| crystal | symmetry | system | method | remark | substitution energy [eV] |
|---|---|---|---|---|---|
| CuNi₄Ti | F4̄3m | Mo dopant on a Ti site, 1 of 4 replaced | HSE06 | - | 2.22 |
| Pb₅STe₄ | C2/m | Na dopant on a Pb site (next to 6 Te), 1 of 15 replaced | r2SCAN | - | -0.36 |
| VSnS2Se2 | P-3m1 | In substituting for Sn, 1 in 4 | rev-vdW-DF2 | - | 0.26 |
| SnSrK₂Cl₆ | R3 | Ba dopant on a K site (site 2 of 2), 1 of 6 replaced | LDA | doubtful: it includes the strain energy of another functional's geometry | -0.27 |